Relaxed structures from a DFT study of the gas-phase protolysis NiCp2 + PH3 → Ni(PH2)Cp + CpH

They can include metastable forms and fragments. Learned potentials proposed many of the starting structures.

The products' complex (10 C, 13 H, 1 Ni and 1 P atoms, triplet), relaxed in ωB97X-D3(BJ):
25
pbc="F F F"
Ni -0.276 0.251 -0.964
C -0.297 -1.459 2.013
H 0.022 -2.502 2.067
C 0.164 -0.439 2.766
H 0.932 -0.501 3.54
C -0.538 0.833 2.378
H -1.123 1.245 3.221
C -1.457 0.395 1.268
H -2.202 1.042 0.799
C -1.316 -0.946 1.08
H -1.904 -1.56 0.394
C 1.782 0.322 -0.192
H 2.026 0.444 0.863
C 1.567 -0.918 -0.856
H 1.612 -1.905 -0.397
C 1.286 -0.642 -2.225
H 1.054 -1.38 -2.993
C 1.319 0.768 -2.406
H 1.107 1.301 -3.332
C 1.614 1.363 -1.146
H 1.694 2.433 -0.949
P -2.21 0.625 -2.08
H -1.959 0.007 -3.33
H -3.054 -0.406 -1.587
H 0.159 1.63 2.067

The reactants' complex (10 C, 13 H, 1 Ni and 1 P atoms, triplet), relaxed in ωB97X-D3(BJ):
25
pbc="F F F"
Ni -0.096 0.319 0.621
C -1.342 -1.365 -0.05
H -1.668 -1.493 -1.083
C -0.143 -1.877 0.523
H 0.617 -2.463 0.008
C -0.102 -1.475 1.888
H 0.695 -1.699 2.597
C -1.275 -0.715 2.159
H -1.534 -0.255 3.112
C -2.041 -0.646 0.961
H -2.991 -0.125 0.836
C 1.581 1.214 -0.477
H 2.282 0.62 -1.063
C 0.363 1.779 -0.953
H -0.024 1.702 -1.969
C -0.264 2.455 0.131
H -1.218 2.981 0.093
C 0.566 2.309 1.279
H 0.357 2.702 2.274
C 1.705 1.541 0.903
H 2.522 1.244 1.56
P 0.997 -1.552 -3.091
H 0.906 -1.914 -4.46
H -0.093 -0.647 -3.15
H 0.201 -2.64 -2.65
